Calculated properties

Compound & Case & Method & Bond distance of the new C–Zr bond in the final state [Å] \\
\hline
ZrF$_{4}$($\bar{1}$11) in the β phase & ligand transfer F* + Ga(CH3)3 → CH3* + GaF(CH3)2, which hands CH3 to a top Zr atom (originally bonded to 6 F), 1.80 nm² cell & r2SCAN+rVV10 & 2.18 \\